Calculated properties

MgCu₂GeSe₄ in Pc | r²SCAN+rVV10 | theoretical electronic band gap: 0.62 eV
AlGeSe in R-3m | r²SCAN+rVV10 | E_form: -0.57 eV per atom
NH4SiH2Cl in P-1 | HSE | theoretical electronic band gap: 3.96 eV
PtLiH₂ in P4/mmm | r²SCAN | V/N: 8.8 Å^3/atom
In₄BaLi in Pmma | r²SCAN, for the best-conducting or the mean polarisation | first plasmon energy Ep (best-conducting or mean polarisation): 10.46 eV
Fe₈Zr₃Mg in R3m | r²SCAN | E_form: -0.13 eV per atom
Be₄KAs₃ in P4/mmm | HSE06 with spin-orbit coupling | theoretical electronic band gap: 0.89 eV
ZnAg₂TeI₂ in Pmn2₁ | r²SCAN+rVV10 | magnetization M: 0.00 μB/atom